Task: estimate the DFT (r2SCAN) result for Tl₂TiCl₂Br₄ [C2/m].
Answer: electron effective mass 1.82 m_0

Q: What does LAK give for HgSnS [P3m1]?
A: The electron effective mass is 0.26 m_0.

Q: What does DFT (LDA) give for a sheet of ZrSHCl [R3m] (1 layer)?
A: The electron effective mass is 3.24 m_0.

Q: What does DFT-PBEsol give for AgAuN2O6 [P2]?
A: The electron effective mass is 1.64 m_0.

Q: What does DFT (r2SCAN) give for the tantalum vanadium nitride Ta₅VN₁₀ [Amm2]?
A: The electron effective mass is 0.61 m_0.

Task: estimate the hybrid DFT (HSE06) result for ordered Ba₂NBr₀.₅I₀.₅ [C2/m] (remark: doubtful).
Answer: electron effective mass 0.55 m_0

Q: What does DFT-PBEsol give for Ba₂ZnPAs [P2₁/m]?
A: The electron effective mass is 0.30 m_0.

Task: estimate the HSE06+D3(BJ) result for ordered WS₁.₅Te₀.₅ [C2/m].
Answer: electron effective mass 0.53 m_0

Q: What does r2SCAN+D4 give for ordered Mg₀.₂Cd₀.₄Zn₀.₄S [Cm]?
A: The electron effective mass is 0.20 m_0.

Q: What does DFT (r2SCAN) give for Sr₂OPo [P4/nmm]?
A: The electron effective mass is 0.34 m_0.

Q: What does DFT (r2SCAN) give for the sodium lithium tungsten oxide Na₂Li₄W₃O₁₂ [P1̄] (remark: doubtful)?
A: The electron effective mass is 0.95 m_0.

Task: estimate the mBEEF result for the sodium bismuth zirconium sulfide Na₃Bi₃ZrS₈ [R3̄m] (remark: doubtful).
Answer: electron effective mass 0.44 m_0

Task: estimate the DFT (LDA) result for GaAlSe3 [Cmc21] (remark: doubtful).
Answer: electron effective mass 0.14 m_0

Q: What does DFT (LDA) give for MgGe₂O₃ [C2/m]?
A: The electron effective mass is 0.77 m_0.

Q: What does DFT (LDA) give for Y2Sb4O8BrCl [I4/mmm]?
A: The electron effective mass is 0.22 m_0.

Task: estimate the rSCAN result for ordered YGa₂Sc₀.₅Al₀.₅N₄ [Amm2].
Answer: electron effective mass 0.25 m_0

Task: estimate the optB88-vdW result for the rubidium potassium copper phosphide Rb₃K₂CuP₂ [R3̄m].
Answer: electron effective mass 0.22 m_0

Task: estimate the HSE06+D3 result for a 2D slab of hafnium tin sulfide HfSnS₄ [C2/c] (1 layer).
Answer: electron effective mass 0.44 m_0

Q: What does r2SCAN+D3(BJ) give for BiSbSeTe₂ [R3̄m]?
A: The electron effective mass is 0.10 m_0.

Q: What does DFT (r2SCAN) give for the tantalum vanadium nitride TaV₅N₁₀ [Cm] (remark: doubtful)?
A: The electron effective mass is 1.20 m_0.

Q: What does hybrid DFT (HSE06) give for ordered Cs₀.₅RbKLi₀.₅Bi [R3̄m]?
A: The electron effective mass is 0.12 m_0.

Q: What does HLE16 give for RaAg₂SiSe₄ [I222]?
A: The electron effective mass is 0.31 m_0.

Q: What does vdW-DF3-opt1 give for ordered AlAs₀.₅Sb₀.₅ [P3m1]?
A: The electron effective mass is 0.20 m_0.

Q: What does r2SCAN+D3(BJ) give for alpha-ZrI2 [P21/m] (remark: doubtful: the gap is so narrow that the bands may be inverted)?
A: The electron effective mass is 0.91 m_0.

Task: estimate the sX-LDA result for a 2D slab of WSTe [Pm] (2 layers).
Answer: electron effective mass 0.43 m_0

Task: estimate the MS-PBEl result for the potassium aluminum sulfide KAlS₂ [C2/c].
Answer: electron effective mass 0.37 m_0

Q: What does optPBE-vdW give for the potassium lanthanum rhenium nitride K₂LaReN₄ [I4̄]?
A: The electron effective mass is 0.93 m_0.

Task: estimate the r2SCAN+D3(BJ) result for a sheet of InSbS [C2/m] (4 layers).
Answer: electron effective mass 0.21 m_0

Task: estimate the DFT-PBEsol result for RbNa₂AsCl₆ [R3̄] (remark: doubtful).
Answer: electron effective mass 1.30 m_0

Q: What does DFT (r2SCAN) give for Rb₂CdCl₂Br₂ [I4/mmm]?
A: The electron effective mass is 0.46 m_0.

Q: What does HLE17 give for Mg5CdSSe5 [P31m]?
A: The electron effective mass is 0.27 m_0.

Q: What does HSE06+D3 give for a 2D slab of CaOBr [C2/m] (2 layers) (remark: doubtful)?
A: The electron effective mass is 0.83 m_0.